When the RuH2(PF3)4–purge–Si3H8–purge sequence for thermal atomic layer deposition of RuSi on RuSi(110) (CsCl prototype, Ru/Si surface termination) (doses: 10 Pa for 2 s then 100 Pa for 10 s, with 5 s purges) is calculated with a mean-field microkinetic model on r2SCAN+rVV10//rev-vdW-DF2 (worse than guessing on published processes) (remark: this model missed its lab check; growth from the precursor alone may be false; unlimited, CVD-like growth from an endless supply of gas, off the film's composition; the precursor alone deposits more if its residues can form a compound), the net GPC (Ru, 400 °C) is 2.4 atoms/nm² and the net GPC (Si, 400 °C) is 3.6 atoms/nm². We ran HSE06-D3(BJ)//r2SCAN+rVV10 on the reaction Ga(hfac)3* → Ga vacancy + Ga(hfac)3(g) at a top Ga atom (originally bonded to 5 F) on amorphous GaF3 (1.39 nm² cell) (remark: not checked against measurements; a state may be metastable; crowded by its periodic images; one site of one small amorphous model) and found that its etch product desorption energy is 0.74 eV. We ran rev-vdW-DF2//r2SCAN+rVV10 on the reaction Cl* + H* → HCl(g) (recombinative desorption) at neighbouring atoms of two dimers in one row (Si-Cl and Si-H) on H-passivated Si0.5Ge0.5(001)-2×1, except at the reaction site, pseudomorphic to Si with −2.0% in-plane strain (2.36 nm² cell) (remark: r2SCAN+rVV10 missed its lab check on barriers; a lower path may exist; one random arrangement of the alloy; the saddle may be that of another motion) and found that its forward reaction barrier, Ea,fwd is 2.79 eV, its reverse activation energy from the adsorbed products is -0.08 eV and its overall energy barrier including desorption (largest rise from any state to a later one) is 3.15 eV. We ran PBEsol on polar orthorhombic (Pca21) HfO2 with N on 3.12% of the anion sites and compensating vacancies on 1.56% of the O sites (stress-free, Hf32O61N2 cell, uniform polarization reversal with the polar and spacer layers swapping roles) (remark: the same calculation in r2SCAN+rVV10 missed its lab check; another path to the same state is lower; real films switch at far lower fields) and found that its forward intrinsic coercive field (maximum-slope estimate from the switching path) is 18.0 MV/cm and its backward-switching intrinsic Ec, from the steepest gradient of the energy–polarization path is 13.6 MV/cm. We ran r2SCAN+rVV10//rev-vdW-DF2 on cyclo[CH(CH3)CH2CH2CH2CH2]* on Ir(211) (remark: the same calculation in rev-vdW-DF2 missed its lab check on binding energies) and found that its harmonic ΔG_ads at 200 °C, 10 Pa is 0.09 eV, its harmonic ΔG_ads at 300 °C, 10 Pa is 0.35 eV and its harmonic ΔG_ads at 400 °C, 10 Pa is 0.60 eV. We ran HSE06 ΔSCF on r2SCAN geometries on an O atom (neighbours Ga at 1.81 Å (which has 4 O), Zn at 1.94 Å (4 O), Ga at 1.98 Å (4 O); 2.94 Å from the defect) at an O vacancy (charge 0; the missing O was bonded to 1 In, 1 Ga and 2 Zn; nearest metals Ga at 1.6 Å, Zn at 1.7 Å, In at 2.4 Å, Zn at 2.6 Å and Zn at 3.3 Å) in amorphous In-Ga-Zn oxide (In:Ga:Zn = 1:1:4) (remark: not checked against measurements; a learned potential made the glass) and found that its O 1s core-level shift (CLS) from the mean O binding energy in the pristine film is -0.33 eV. When thermal ALD of RhSi on Si-terminated MnP-type RhSi(011) (axes b < a < c) from Rh(acac)3, then SiH4, then H2 (doses: 10 Pa for 2 s then 100 Pa for 10 s then 100 Pa for 10 s, with 5 s purges, acac: acetylacetonate) is calculated with a mean-field microkinetic model on rev-vdW-DF2 (worse than guessing on published processes) (remark: this model missed its lab check; growth from the precursor alone may be false; the model has no sink for the precursor's carbon, so any that stays limits growth; no sign that the precursor is stable; rests on which adsorbates are assumed to crowd each other; the precursor may go on decomposing, so the real window may end far lower; the film may be impure), the ALD process window, max. temperature (50–400 °C scanned) is 400 °C. We ran DD-RSH-CAM on the As_Te defect in 2H-MoTe2 (remark: a further charge may be stable; this method missed its lab check) and found that its highest stable charge state is 0.00 e and its lower limit of the stable charge states is -1 e.